compound & symmetry & theory & result \\
\hline
KMnBi & No. 129 & r2SCAN+rVV10 & field gradient Vzz (K) 0.24 ×10²¹ V/m²; field gradient's asymmetry (K) 0.00; quadrupole coupling size (K) 0.348 MHz; highest NQR line (K) 0.174 MHz; field gradient Vzz (Mn) 1.06 ×10²¹ V/m²; field gradient's asymmetry (Mn) 0.00 \\
C₆H₁₅AgF₆N₃P & No. 2 & r2SCAN+rVV10 & field gradient Vzz (Ag) 20.7 ×10²¹ V/m²; field gradient's asymmetry (Ag) 0.47; field gradient Vzz (P) 0.167 ×10²¹ V/m²; field gradient's asymmetry (P) 0.78 \\
Ca₂NiPd₃ & No. 166 & r2SCAN & field gradient Vzz (Ca) -0.16 ×10²¹ V/m²; field gradient's asymmetry (Ca) 0.00; quadrupole coupling size (Ca) 0.158 MHz; highest NQR line (Ca) 0.034 MHz; field gradient Vzz (Ni) -1.05 ×10²¹ V/m²; field gradient's asymmetry (Ni) 0.00 \\
Cu₂Si & No. 71 & r2SCAN & field gradient Vzz (Cu) -1.25 ×10²¹ V/m²; field gradient's asymmetry (Cu) 0.02; quadrupole coupling size (Cu) 6.65 MHz; highest NQR line (Cu) 3.32 MHz; field gradient Vzz (Si) 2.63 ×10²¹ V/m²; field gradient's asymmetry (Si) 0.87 \\